Simulation summary

We ran PBE0-D3(BJ)//ωB97X-D3(BJ) on the gas-phase dissociative ionization e⁻ + GaMe(hfac) → Ga(hfac)⁺ + CH3 + 2 e⁻ (hfac: hexafluoroacetylacetonato) (remark: not checked against measurements) and found that its thermochemical threshold at 0 K is 10.43 eV. We ran B3LYP-D4/C-PCM on Si(SiH3)3–OH in an aqueous environment (initial state, bond at the dash not yet attacked) and found that its Si–O(leaving group) distance is 1.682 angstrom. We ran LAK on CsCl-type ScCu (geometry optimized at the r²SCAN level) and found that its Fermi velocity averaged over the Fermi surface is 6.14 ×10⁵ m/s. When gaseous OiPr⁺ (rearranged, cation of: isopropoxyl radical) is calculated with ωB97M-V//ωB97X-D3(BJ), the ground state multiplicity M is 1. We ran B3LYP-D4/C-PCM on the second transition state in the aqueous oxidation of the Si-H bond of Si(GeH3)(OH)2-H (a cluster model of SiGe) by HO2⁻ (3 further explicit waters, etchant at 1 mol/L, multistep oxidation; at this point: H-O forms, Si-H breaks and O-O breaks) and found that its Si–H(leaving group) distance is 1.562 angstrom and its imaginary-mode frequency νi (magnitude) is 559 cm-1. We ran r2SCAN+rVV10 on a surface O atom (bonded to H and 2 Al, and to B of the adsorbate; donating 2 H bonds to O; 0.2 Å above the adsorbate-free surface's top heavy atom) beside intact adsorbed BF3 on α-Al2O3 (0001) (hydroxylated, bridging OH: 15.3 nm⁻²) (0.73 nm⁻² coverage) and found that its O–H bond length is 0.99 angstrom, its shortest O–Al bond length is 1.93 angstrom, its max. O-Al bond distance is 2.26 angstrom, its O–B(ads) bond length is 1.54 angstrom and its shortest H···acceptor distance for H-bonds donated to O is 1.92 angstrom. When the second transition state in the aqueous cleavage of the Si-N bond of Si(NH2)2F-NH2 (a cluster model of silicon nitride) by H3PO4 (3 further explicit waters, etchant at 1 mol/L, associative path; at this point: H transfer) is calculated with B3LYP-D4/C-PCM, the Si–N(leaving group) distance is 1.970 angstrom and the imaginary-mode frequency νi (magnitude) is 377 cm-1. We ran B3LYP-D4/C-PCM with no outer waters on CH5N in aqueous solution (singlet; ligand, in any protonation state: methylamine) and found that its highest ν_harm is 3563 cm-1.